{"formula": "beta′-CuZn", "xc": "PW91", "density of states N(E) averaged over approximately EF ± 0.2 eV [states/eV per atom]": 0.251, "mean Fermi speed [10⁵ m/s]": 12.86}
{"formula": "SnGe", "sg": "F4̄3m", "case": "ε_[111] = +0.5%, uniaxial", "xc": "RPBE", "density of states N(E) averaged over approximately EF ± 0.2 eV [states/eV per atom]": 0.047}
{"formula": "TiS", "sg": "Fm-3m", "xc": "DFT (PBEsol)", "density of states N(E) averaged over approximately EF ± 0.2 eV [states/eV per atom]": 1.031, "mean Fermi speed [10⁵ m/s]": 5.334}
{"formula": "HfCrN₂", "sg": "Imm2", "xc": "DFT (PBE)", "remark": "doubtful", "density of states N(E) averaged over approximately EF ± 0.2 eV [states/eV per atom]": 0.277, "spin polarization near EF [%]": -49.68}
{"formula": "Pb₅C₄Ge", "sg": "R3m", "xc": "rVV10", "density of states N(E) averaged over approximately EF ± 0.2 eV [states/eV per atom]": 0.201}
{"formula": "KNaWCl6", "sg": "F-43m", "xc": "WC", "density of states N(E) averaged over approximately EF ± 0.2 eV [states/eV per atom]": 0.994}
{"formula": "B2 RhIn", "xc": "DFT (r2SCAN)", "density of states N(E) averaged over approximately EF ± 0.2 eV [states/eV per atom]": 0.525, "mean Fermi speed [10⁵ m/s]": 4.017, "melting point [K]": 1739}
{"formula": "Zr₂CN", "sg": "R3̄m", "xc": "rev-vdW-DF2", "density of states N(E) averaged over approximately EF ± 0.2 eV [states/eV per atom]": 0.254, "mean Fermi speed [10⁵ m/s]": 8.112}
{"formula": "MoReS2Se2", "sg": "Cm", "case": "-0.8% biaxial strain in the (100) plane", "xc": "PBE+D3(BJ)", "density of states N(E) averaged over approximately EF ± 0.2 eV [states/eV per atom]": 0.405, "strain-induced change in total energy [meV/atom]": 1.402, "average in-plane normal stress (+ tensile, − compressive) [GPa]": -1.503}
{"formula": "CuInSn", "sg": "I4mm", "xc": "DFT (LDA)", "remark": "doubtful", "density of states N(E) averaged over approximately EF ± 0.2 eV [states/eV per atom]": 0.471, "mean Fermi speed [10⁵ m/s]": 9.964}
{"formula": "VNbTe₄", "case": "free-standing 2D crystal", "xc": "DFT (PBE)", "density of states N(E) averaged over approximately EF ± 0.2 eV [states/eV per atom]": 0.510, "spin polarization near EF [%]": -0.60, "highest spin moment of any atom [μB]": 1.050}
{"formula": "GaAlNAs", "sg": "P3m1", "case": "lattice fixed to that of GaAlNP", "xc": "DFT (LDA)", "density of states N(E) averaged over approximately EF ± 0.2 eV [states/eV per atom]": 0.125}
{"formula": "RuRh", "sg": "C2", "case": "+1% biaxial strain in (010), no Poisson relaxation", "xc": "DFT (r2SCAN)", "density of states N(E) averaged over approximately EF ± 0.2 eV [states/eV per atom]": 0.967, "strain-induced change in total energy [meV/atom]": 5.890, "average in-plane normal stress (+ tensile, − compressive) [GPa]": 7.139}
{"formula": "CoTi", "sg": "Pm3̄m", "case": "lattice fixed to that of CoGa", "xc": "DFT (PBE)", "density of states N(E) averaged over approximately EF ± 0.2 eV [states/eV per atom]": 1.049, "mean Fermi speed [10⁵ m/s]": 3.462, "spin polarization near EF [%]": 12.71, "highest spin moment of any atom [μB]": 0.670}
{"formula": "IrCuAl₆", "sg": "P6̄m2", "case": "at 1.5 GPa", "xc": "DFT (r2SCAN)", "density of states N(E) averaged over approximately EF ± 0.2 eV [states/eV per atom]": 0.300}
{"formula": "SrCuZnGe₂", "sg": "I4̄m2", "case": "ε_biax = +1.5% in the (001) plane", "xc": "r²SCAN+rVV10", "density of states N(E) averaged over approximately EF ± 0.2 eV [states/eV per atom]": 0.230}
{"formula": "SnVS₂Se₂", "case": "free-standing 2D crystal, lattice fixed to that of SnHfS₂Se₂", "xc": "DFT (LDA)", "density of states N(E) averaged over approximately EF ± 0.2 eV [states/eV per atom]": 0.575, "spin polarization near EF [%]": 6.15, "highest spin moment of any atom [μB]": 0.266}
{"formula": "Ta2NbW2C5", "sg": "R-3m", "xc": "DFT (PBE)", "density of states N(E) averaged over approximately EF ± 0.2 eV [states/eV per atom]": 0.324}
{"formula": "TaWSi₂", "sg": "Pmmm", "case": "at 3 GPa", "xc": "r²SCAN+rVV10", "density of states N(E) averaged over approximately EF ± 0.2 eV [states/eV per atom]": 0.466, "mean Fermi speed [10⁵ m/s]": 7.314}
{"formula": "Ni2AlAs", "sg": "Pmc21", "case": "+1% biaxial strain in the (100) plane", "xc": "PW91", "density of states N(E) averaged over approximately EF ± 0.2 eV [states/eV per atom]": 0.394, "strain-induced change in total energy [meV/atom]": 1.116, "average in-plane normal stress (+ tensile, − compressive) [GPa]": 1.312}
{"formula": "AuVC₂O₆", "sg": "R3̄", "xc": "DFT (PBE)", "density of states N(E) averaged over approximately EF ± 0.2 eV [states/eV per atom]": 0.520, "spin polarization near EF [%]": 100, "highest spin moment of any atom [μB]": 1.520}
{"formula": "Ni₃IrGe₂Si₂", "sg": "I4mm", "case": "-3% strain along [110], no Poisson relaxation", "xc": "DFT (PBE)", "density of states N(E) averaged over approximately EF ± 0.2 eV [states/eV per atom]": 0.219, "strain-induced change in total energy [meV/atom]": 6.972, "tension-positive uniaxial stress [GPa]": -5.941}
{"formula": "CoZnAsBr", "sg": "R3m", "case": "ε_biax = +1.2% in the (0001) plane", "xc": "DFT (PBE)", "density of states N(E) averaged over approximately EF ± 0.2 eV [states/eV per atom]": 0.385, "mean Fermi speed [10⁵ m/s]": 3.658}
{"formula": "Sn₃Si₇", "sg": "R3m", "xc": "DFT (PBEsol)", "density of states N(E) averaged over approximately EF ± 0.2 eV [states/eV per atom]": 0.071}